First-principles data

Ba3BiO (R-3m) by optB88-vdW => near-Fermi-level density of states (DOS, window half-width ≈ 0.4 eV) 0.499 states/eV per atom
orthorhombic Hf5TaRu6 (No. 71), neutral Ta on the Hf site (site 1 of 3), periodic cell with 24 atoms by vdW-DF-cx => near-Fermi-level density of states (DOS, window half-width ≈ 0.4 eV) 0.629 states/eV per atom
monoclinic Pd2In (No. 12), neutral Pd vacancy (next to 5 In and 7 Pd), periodic cell with 36 atoms by DFT-PBEsol => near-Fermi-level density of states (DOS, window half-width ≈ 0.4 eV) 0.338 states/eV per atom
TaZn3 (P4/mmm), W substituting for Ta, 1 in 8 by BEEF-vdW => near-Fermi-level density of states (DOS, window half-width ≈ 0.4 eV) 0.296 states/eV per atom
trigonal Hf3Zr2TiN6 (No. 164), B replacing N (site 3 of 3), on 1 of 24 sublattice sites by DFT-r2SCAN => near-Fermi-level density of states (DOS, window half-width ≈ 0.4 eV) 0.314 states/eV per atom
YHfCu10 (Pmmm), neutral Hf-on-Cu antisite (site 3 of 5), 24-atom cell by DFT-PBEsol => near-Fermi-level density of states (DOS, window half-width ≈ 0.4 eV) 0.557 states/eV per atom
tetragonal Zr3Te (No. 123), S replacing Te, on 1 of 8 sublattice sites by r²SCAN+SOC => near-Fermi-level density of states (DOS, window half-width ≈ 0.4 eV) 0.826 states/eV per atom
trigonal CaAuAl (No. 157), neutral Au on the Ca site, periodic cell with 27 atoms by DFT (LDA) => near-Fermi-level density of states (DOS, window half-width ≈ 0.4 eV) 0.513 states/eV per atom
CrSnO2 (P63/mmc), Sb substituting for Sn, 1 in 8 by DFT-r2SCAN => near-Fermi-level density of states (DOS, window half-width ≈ 0.4 eV) 0.107 states/eV per atom, spin polarization ratio near the Fermi energy 4.36 %, total spin moment per cell 23.79 μ_B, maximum local spin moment 2.634 μ_B
rhombohedral HfZr3MoC5 (No. 160) by DFT-HSE06 => near-Fermi-level density of states (DOS, window half-width ≈ 0.4 eV) 0.161 states/eV per atom
TbIr3B2 (P6/mmm), Ga substituting for B, 1 in 12 by DFT-HSE06 => near-Fermi-level density of states (DOS, window half-width ≈ 0.4 eV) 0.275 states/eV per atom, spin polarization ratio near the Fermi energy -2.54 %, total spin moment per cell 36.53 μ_B, maximum local spin moment 6.051 μ_B
orthorhombic Mn2PtNi5 (No. 55) by SOGGA => near-Fermi-level density of states (DOS, window half-width ≈ 0.4 eV) 1.139 states/eV per atom, spin polarization ratio near the Fermi energy 10.41 %, maximum local spin moment 3.268 μ_B
monoclinic Ag4Cu5 (No. 8) by r²SCAN+rVV10 => near-Fermi-level density of states (DOS, window half-width ≈ 0.4 eV) 0.283 states/eV per atom
monoclinic Mo4WAl (No. 12) by DFT (LDA) => near-Fermi-level density of states (DOS, window half-width ≈ 0.4 eV) 0.597 states/eV per atom
monoclinic Sn2Ge3 (No. 12), neutral Ge vacancy (site 3 of 3), periodic cell with 30 atoms by DFT-PBEsol => near-Fermi-level density of states (DOS, window half-width ≈ 0.4 eV) 0.256 states/eV per atom
cubic Co2FeSi (No. 225), Bi replacing Fe, 25% Bi-doped by DFT-r2SCAN => near-Fermi-level density of states (DOS, window half-width ≈ 0.4 eV) 0.388 states/eV per atom, spin polarization ratio near the Fermi energy -25.03 %, total spin moment per cell 20.76 μ_B, maximum local spin moment 3.144 μ_B
monoclinic Lu5Ir2 (No. 15) by DFT-HSE06 => near-Fermi-level density of states (DOS, window half-width ≈ 0.4 eV) 0.651 states/eV per atom
Nb4V2CN5 (P3m1), neutral O interstitial, 48-atom cell by DFT-PBEsol => near-Fermi-level density of states (DOS, window half-width ≈ 0.4 eV) 0.350 states/eV per atom
monoclinic CoNiAuAgSn4 (No. 8) by DFT-HSE06 => near-Fermi-level density of states (DOS, window half-width ≈ 0.4 eV) 0.385 states/eV per atom, formation energy referenced to the C2/m phases of Ni2AuAgSn4 and Co2AuAgSn4 1.039 meV atom⁻¹
tetragonal Sc5Se4 (No. 87), Br replacing Se, on 1 of 12 sublattice sites by DFT-PBEsol => near-Fermi-level density of states (DOS, window half-width ≈ 0.4 eV) 0.811 states/eV per atom
tetragonal Ni8Ge (No. 139), neutral H at an interstitial site, periodic cell with 27 atoms by DFT-PBEsol => near-Fermi-level density of states (DOS, window half-width ≈ 0.4 eV) 1.371 states/eV per atom, total spin moment per cell 6.306 μ_B, maximum local spin moment 0.340 μ_B
hexagonal V3AlC2 (No. 194) by SOGGA => near-Fermi-level density of states (DOS, window half-width ≈ 0.4 eV) 0.487 states/eV per atom
BaSr3Au8Al4Sn4 (I4mm) by DFT-r2SCAN (remark: doubtful) => near-Fermi-level density of states (DOS, window half-width ≈ 0.4 eV) 0.392 states/eV per atom
tetragonal TaRh5Ga4 (No. 123), Cd replacing Ga (site 2 of 2), on 1 of 16 sublattice sites by DFT-r2SCAN => near-Fermi-level density of states (DOS, window half-width ≈ 0.4 eV) 0.343 states/eV per atom
tetragonal Y4ScP5 (No. 87), neutral O at an interstitial site, periodic cell with 30 atoms by DFT-r2SCAN => near-Fermi-level density of states (DOS, window half-width ≈ 0.4 eV) 0.081 states/eV per atom
TiMo11 (C2/m), Hf substituting for Mo (site 4 of 5), 1 in 33 by DFT-HSE06 => near-Fermi-level density of states (DOS, window half-width ≈ 0.4 eV) 0.434 states/eV per atom
orthorhombic YIrGe (No. 62), neutral Ge vacancy, periodic cell with 24 atoms by DFT-HSE06 => near-Fermi-level density of states (DOS, window half-width ≈ 0.4 eV) 0.352 states/eV per atom
Ti2TaNbAl10Hg2 (Pmm2), far pair by HISS+SOC => near-Fermi-level density of states (DOS, window half-width ≈ 0.4 eV) 0.358 states/eV per atom
triclinic Ti2Sn3S6Se4 (No. 2), Cl replacing S (next to 1 Ti), on 1 of 12 sublattice sites by HSE06+D3(BJ) => near-Fermi-level density of states (DOS, window half-width ≈ 0.4 eV) 0.080 states/eV per atom
Li2PdSb (F-43m) by DFT-r2SCAN => near-Fermi-level density of states (DOS, window half-width ≈ 0.4 eV) 0.301 states/eV per atom
tetragonal Ti12AgIn3 (No. 123), neutral Ag on the In site (site 2 of 2), periodic cell with 32 atoms by mBEEF => near-Fermi-level density of states (DOS, window half-width ≈ 0.4 eV) 1.295 states/eV per atom
triclinic SnAsTe3 (No. 2), Bi replacing Te (4-fold site), on 1 of 18 sublattice sites by DFT-r2SCAN (remark: doubtful: the cells may differ in a second way, such as a distortion that only some of them made, so their differences needn't come from the stated change) => near-Fermi-level density of states (DOS, window half-width ≈ 0.4 eV) 0.280 states/eV per atom